First-principles data

Q: What does DFT (r2SCAN) give for HgMn(SCN)4 [I-4]?
A: The principal EFG component Vzz at the N site is -3.37 ×10²¹ V/m², the asymmetry parameter of the electric field gradient at N is 0.57, the N quadrupolar coupling magnitude is 1.66 MHz, the highest ν_NQR(N) is 1.48 MHz, the principal EFG component Vzz at the S site is 19.3 ×10²¹ V/m² and the asymmetry parameter of the electric field gradient at S is 0.73.

Task: estimate the r²SCAN+rVV10 result for CuKCsSb [No. 63].
Answer: principal EFG component Vzz at the Sb site 1.20 ×10²¹ V/m², asymmetry parameter of the electric field gradient at Sb 0.38, Sb quadrupolar coupling magnitude 15.7 MHz and highest ν_NQR(Sb) 4.59 MHz

Q: What does DFT (r2SCAN) give for RuFe₅V₆ [No. 71]?
A: The principal EFG component Vzz at the Ru site is 0.53 ×10²¹ V/m², the asymmetry parameter of the electric field gradient at Ru is 0.19, the Ru quadrupolar coupling magnitude is 5.91 MHz and the highest ν_NQR(Ru) is 1.76 MHz.

Task: estimate the r²SCAN+rVV10 result for HgPbTl₂Br₆ [No. 146].
Answer: principal EFG component Vzz at the Pb site 4.38 ×10²¹ V/m² and asymmetry parameter of the electric field gradient at Pb 0.00

Q: What does DFT (r2SCAN) give for SnNbHf₂ [No. 123]?
A: The principal EFG component Vzz at the Hf site is -21.2 ×10²¹ V/m², the asymmetry parameter of the electric field gradient at Hf is 0.12, the Hf quadrupolar coupling magnitude is 1729 MHz, the highest ν_NQR(Hf) is 370 MHz, the principal EFG component Vzz at the Nb site is -4.92 ×10²¹ V/m² and the asymmetry parameter of the electric field gradient at Nb is 0.00.

Task: estimate the r²SCAN+U result for PdNiCuO₄ [No. 74].
Answer: principal EFG component Vzz at the Cu site -20.8 ×10²¹ V/m², asymmetry parameter of the electric field gradient at Cu 0.07, Cu quadrupolar coupling magnitude 110 MHz, highest ν_NQR(Cu) 55.3 MHz, principal EFG component Vzz at the Ni site 1.90 ×10²¹ V/m² and asymmetry parameter of the electric field gradient at Ni 0.12

Task: estimate the DFT (r2SCAN) result for CsTl2ScF6 [P21/c].
Answer: principal EFG component Vzz at the Cs site -12.1 ×10²¹ V/m², asymmetry parameter of the electric field gradient at Cs 0.35, Cs quadrupolar coupling magnitude 1.00 MHz, highest ν_NQR(Cs) 0.212 MHz, principal EFG component Vzz at the Tl site -2.60 ×10²¹ V/m² and asymmetry parameter of the electric field gradient at Tl 0.72

Q: What does DFT (r2SCAN) give for CdNi₂Pr₂ [No. 127]?
A: The principal EFG component Vzz at the Ni site is 4.42 ×10²¹ V/m², the asymmetry parameter of the electric field gradient at Ni is 0.06, the Ni quadrupolar coupling magnitude is 17.3 MHz, the highest ν_NQR(Ni) is 8.66 MHz, the principal EFG component Vzz at the Cd site is 5.12 ×10²¹ V/m² and the asymmetry parameter of the electric field gradient at Cd is 0.00.

Q: What does r²SCAN+rVV10 give for C₁₇H₁₁IN₆ [No. 9]?
A: The principal EFG component Vzz at the I site is -3.67 ×10²¹ V/m², the asymmetry parameter of the electric field gradient at I is 0.26, the I quadrupolar coupling magnitude is 61.1 MHz and the highest ν_NQR(I) is 18.1 MHz.

Task: estimate the DFT (r2SCAN) result for FeRaN₃ [No. 63].
Answer: principal EFG component Vzz at the Ra site -7.86 ×10²¹ V/m², asymmetry parameter of the electric field gradient at Ra 0.13, principal EFG component Vzz at the Fe site -4.34 ×10²¹ V/m² and asymmetry parameter of the electric field gradient at Fe 0.04

Task: estimate the DFT (r2SCAN) result for BaSrCuGe3 [Fmmm].
Answer: principal EFG component Vzz at the Ba site 4.35 ×10²¹ V/m², asymmetry parameter of the electric field gradient at Ba 0.58, Ba quadrupolar coupling magnitude 24.8 MHz, highest ν_NQR(Ba) 13.1 MHz, principal EFG component Vzz at the Sr site -0.56 ×10²¹ V/m² and asymmetry parameter of the electric field gradient at Sr 0.11

Q: What does DFT (r2SCAN) give for ScNi8 [I4/mmm]?
A: The principal EFG component Vzz at the Sc site is -0.56 ×10²¹ V/m², the asymmetry parameter of the electric field gradient at Sc is 0.00, the Sc quadrupolar coupling magnitude is 2.98 MHz and the highest ν_NQR(Sc) is 0.639 MHz.

Task: estimate the DFT (r2SCAN) result for CePS [No. 62].
Answer: principal EFG component Vzz at the P site -11.1 ×10²¹ V/m² and asymmetry parameter of the electric field gradient at P 0.66

Task: estimate the r²SCAN+U result for CsAlVO(PO4)2·H2O [P21/c].
Answer: principal EFG component Vzz at the Cs site -4.91 ×10²¹ V/m², asymmetry parameter of the electric field gradient at Cs 0.97, Cs quadrupolar coupling magnitude 0.407 MHz, highest ν_NQR(Cs) 0.078 MHz, principal EFG component Vzz at the Al site 0.61 ×10²¹ V/m² and asymmetry parameter of the electric field gradient at Al 0.55

Task: estimate the DFT (r2SCAN) result for Ga₃RhCa₃Ge₂ [No. 189].
Answer: principal EFG component Vzz at the Ca site -0.80 ×10²¹ V/m², asymmetry parameter of the electric field gradient at Ca 0.56, Ca quadrupolar coupling magnitude 0.791 MHz, highest ν_NQR(Ca) 0.164 MHz, principal EFG component Vzz at the Rh site -3.54 ×10²¹ V/m² and asymmetry parameter of the electric field gradient at Rh 0.00

Task: estimate the DFT (r2SCAN) result for TaNaN₂ [No. 166].
Answer: principal EFG component Vzz at the Na site -1.02 ×10²¹ V/m², asymmetry parameter of the electric field gradient at Na 0.00, Na quadrupolar coupling magnitude 2.57 MHz, highest ν_NQR(Na) 1.29 MHz, principal EFG component Vzz at the Ta site 7.27 ×10²¹ V/m² and asymmetry parameter of the electric field gradient at Ta 0.00

Q: What does DFT (r2SCAN) give for CaPt5Si3 [Cmcm]?
A: The principal EFG component Vzz at the Ca site is 0.28 ×10²¹ V/m², the asymmetry parameter of the electric field gradient at Ca is 0.29, the Ca quadrupolar coupling magnitude is 0.279 MHz and the highest ν_NQR(Ca) is 0.059 MHz.

Q: What does r²SCAN+rVV10 give for RbAgZrSe3 [P21/m]?
A: The principal EFG component Vzz at the Rb site is -2.43 ×10²¹ V/m², the asymmetry parameter of the electric field gradient at Rb is 0.59, the Rb quadrupolar coupling magnitude is 7.85 MHz, the highest ν_NQR(Rb) is 4.15 MHz, the principal EFG component Vzz at the Ag site is 0.89 ×10²¹ V/m² and the asymmetry parameter of the electric field gradient at Ag is 0.90.

Q: What does DFT (r2SCAN) give for LiC₄PN₄F₂ [No. 57]?
A: The principal EFG component Vzz at the Li site is -0.038 ×10²¹ V/m², the asymmetry parameter of the electric field gradient at Li is 0.13, the Li quadrupolar coupling magnitude is 0.036 MHz, the highest ν_NQR(Li) is 0.018 MHz, the principal EFG component Vzz at the P site is -1.53 ×10²¹ V/m² and the asymmetry parameter of the electric field gradient at P is 0.66.

Q: What does DFT (r2SCAN) give for GaMgLa₂S₅ [No. 36]?
A: The principal EFG component Vzz at the Mg site is 0.42 ×10²¹ V/m², the asymmetry parameter of the electric field gradient at Mg is 0.70, the Mg quadrupolar coupling magnitude is 2.03 MHz, the highest ν_NQR(Mg) is 0.563 MHz, the principal EFG component Vzz at the Ga site is 4.71 ×10²¹ V/m² and the asymmetry parameter of the electric field gradient at Ga is 0.55.

Q: What does DFT (r2SCAN) give for PdLiKF₆ [No. 149]?
A: The principal EFG component Vzz at the K site is -2.52 ×10²¹ V/m², the asymmetry parameter of the electric field gradient at K is 0.00, the K quadrupolar coupling magnitude is 3.67 MHz, the highest ν_NQR(K) is 1.84 MHz, the principal EFG component Vzz at the Li site is 0.007 ×10²¹ V/m² and the asymmetry parameter of the electric field gradient at Li is 0.00.

Task: estimate the DFT (r2SCAN) result for Mg2Al3Ge [R-3m].
Answer: principal EFG component Vzz at the Mg site -0.27 ×10²¹ V/m², asymmetry parameter of the electric field gradient at Mg 0.00, Mg quadrupolar coupling magnitude 1.30 MHz, highest ν_NQR(Mg) 0.391 MHz, principal EFG component Vzz at the Al site 1.13 ×10²¹ V/m² and asymmetry parameter of the electric field gradient at Al 0.47

Task: estimate the DFT (r2SCAN) result for FeSrOSe [No. 62].
Answer: principal EFG component Vzz at the O site 3.40 ×10²¹ V/m², asymmetry parameter of the electric field gradient at O 0.38, O quadrupolar coupling magnitude 2.10 MHz, highest ν_NQR(O) 0.614 MHz, principal EFG component Vzz at the Se site -6.68 ×10²¹ V/m² and asymmetry parameter of the electric field gradient at Se 0.82

Task: estimate the DFT (r2SCAN) result for Zr₄CO [No. 30].
Answer: principal EFG component Vzz at the C site -0.61 ×10²¹ V/m², asymmetry parameter of the electric field gradient at C 1, principal EFG component Vzz at the O site 0.35 ×10²¹ V/m², asymmetry parameter of the electric field gradient at O 0.83, O quadrupolar coupling magnitude 0.216 MHz and highest ν_NQR(O) 0.059 MHz

Task: estimate the DFT (r2SCAN) result for Ir₂RhMg₃Y₃ [No. 189].
Answer: principal EFG component Vzz at the Rh site -0.45 ×10²¹ V/m² and asymmetry parameter of the electric field gradient at Rh 0.00

Task: estimate the DFT (r2SCAN) result for Ru₂TbP₂ [No. 139].
Answer: principal EFG component Vzz at the Ru site 0.43 ×10²¹ V/m², asymmetry parameter of the electric field gradient at Ru 0.00, Ru quadrupolar coupling magnitude 4.73 MHz, highest ν_NQR(Ru) 1.42 MHz, principal EFG component Vzz at the P site 4.10 ×10²¹ V/m² and asymmetry parameter of the electric field gradient at P 0.00

Q: What does r²SCAN+rVV10 give for HfBi₂S₅ [No. 63]?
A: The principal EFG component Vzz at the Bi site is -20.1 ×10²¹ V/m², the asymmetry parameter of the electric field gradient at Bi is 0.83, the Bi quadrupolar coupling magnitude is 206 MHz, the highest ν_NQR(Bi) is 32.3 MHz, the principal EFG component Vzz at the Hf site is 17.4 ×10²¹ V/m² and the asymmetry parameter of the electric field gradient at Hf is 0.65.

Q: What does DFT (r2SCAN) give for PtCo₂Hf₅ [No. 140]?
A: The principal EFG component Vzz at the Co site is 5.54 ×10²¹ V/m², the asymmetry parameter of the electric field gradient at Co is 0.47, the Co quadrupolar coupling magnitude is 56.2 MHz and the highest ν_NQR(Co) is 11.8 MHz.

Task: estimate the DFT (r2SCAN) result for GaRuU [No. 189].
Answer: principal EFG component Vzz at the Ga site -5.26 ×10²¹ V/m², asymmetry parameter of the electric field gradient at Ga 0.52, Ga quadrupolar coupling magnitude 21.8 MHz and highest ν_NQR(Ga) 11.4 MHz

Task: estimate the DFT (r2SCAN) result for Bi₃TlLi₂S₆ [No. 12].
Answer: principal EFG component Vzz at the Li site 0.078 ×10²¹ V/m², asymmetry parameter of the electric field gradient at Li 0.87, Li quadrupolar coupling magnitude 0.076 MHz, highest ν_NQR(Li) 0.042 MHz, principal EFG component Vzz at the Tl site -7.03 ×10²¹ V/m² and asymmetry parameter of the electric field gradient at Tl 0.63

Q: What does r²SCAN+U+rVV10 give for MnHgI₂ [No. 166]?
A: The principal EFG component Vzz at the Mn site is -0.25 ×10²¹ V/m², the asymmetry parameter of the electric field gradient at Mn is 0.00, the Mn quadrupolar coupling magnitude is 1.97 MHz, the highest ν_NQR(Mn) is 0.591 MHz, the principal EFG component Vzz at the I site is -0.87 ×10²¹ V/m² and the asymmetry parameter of the electric field gradient at I is 0.00.

Task: estimate the DFT (r2SCAN) result for Ni₂ScAs₂ [No. 129].
Answer: principal EFG component Vzz at the Sc site 1.03 ×10²¹ V/m², asymmetry parameter of the electric field gradient at Sc 0.00, Sc quadrupolar coupling magnitude 5.46 MHz and highest ν_NQR(Sc) 1.17 MHz